cubic Al-Sc compound Al3Sc (#221), C at a vacancy trap on the Sc sublattice, C coordination: 4 Al + 1 Sc
functional: DFT-r2SCAN
remark: not checked against measurements; a site further from the vacancy may bind it more
interstitial C–vacancy binding energy without zero-point correction (positive = attractive): -0.14 eV
interstitial C–vacancy binding energy including zero-point energy (positive = attractive): -0.14 eV

trigonal Ni-Al compound Ni2Al3 (#164), C at a vacancy trap on the Al sublattice, lowest-energy Al site, C coordinated by 4 Ni and 1 Al
functional: r²SCAN+rVV10 on rescaled r²SCAN geometries
remark: not checked against measurements
interstitial C–vacancy binding energy without zero-point correction (positive = attractive): 1.71 eV
vacancy trap binding energy for the carbon interstitial (attraction positive, r2SCAN ZPVE included): 1.77 eV

Ti2N (P42/mnm), C trapped at a vacancy of N, C next to 6 Ti
functional: RPBE on rescaled r²SCAN geometries
remark: not checked against measurements; the lowest interstitial has a host atom off its site, which may take a high barrier to reach; in the undisturbed crystal it would dissolve less, bind to vacancies much more strongly and perhaps move faster
interstitial C–vacancy binding energy without zero-point correction (positive = attractive): 1.96 eV
vacancy trap binding energy for the carbon interstitial (attraction positive, r2SCAN ZPVE included): 1.96 eV

cubic Pt-Al compound PtAl2 (#225), C at a vacancy trap on the Pt sublattice, C coordinated by 8 Al
functional: r²SCAN+rVV10 on rescaled r²SCAN geometries
remark: not checked against measurements; a lower, broken-up form of the interstitial isn't counted
interstitial C–vacancy binding energy without zero-point correction (positive = attractive): 2.85 eV
vacancy trap binding energy for the carbon interstitial (attraction positive, r2SCAN ZPVE included): 2.92 eV

cubic Rh-Al compound RhAl (#221), C at a vacancy trap on the Al sublattice, C coordination: 1 Al + 4 Rh
functional: r²SCAN+rVV10 on rescaled r²SCAN geometries
remark: not checked against measurements
interstitial C–vacancy binding energy without zero-point correction (positive = attractive): 0.60 eV
vacancy trap binding energy for the carbon interstitial (attraction positive, r2SCAN ZPVE included): 0.63 eV

cubic Os-Al compound OsAl (#221), C at a vacancy trap on the Os sublattice, C coordination: 2 Al + 3 Os
functional: RPBE on rescaled r²SCAN geometries
remark: not checked against measurements
interstitial C–vacancy binding energy without zero-point correction (positive = attractive): 0.25 eV
vacancy trap binding energy for the carbon interstitial (attraction positive, r2SCAN ZPVE included): 0.25 eV

cubic Ni-Al compound NiAl (#221), C at a vacancy trap on the Al sublattice, C coordinated by 5 Ni and 1 Al, host Ni displaced from the lattice sites
functional: r²SCAN+rVV10 on rescaled r²SCAN geometries
remark: not checked against measurements; the lone vacancy reconstructs, with one Ni atom moved from its own site to a site of Al
interstitial C–vacancy binding energy without zero-point correction (positive = attractive): 1.33 eV
vacancy trap binding energy for the carbon interstitial (attraction positive, r2SCAN ZPVE included): 1.34 eV

orthorhombic iridium silicide (IrSi) (#62), C at a vacancy trap on the Si sublattice, C coordinated by 4 Ir
functional: PBEsol on rescaled r²SCAN geometries
remark: not checked against measurements
interstitial C–vacancy binding energy without zero-point correction (positive = attractive): 2.04 eV
vacancy trap binding energy for the carbon interstitial (attraction positive, r2SCAN ZPVE included): 2.06 eV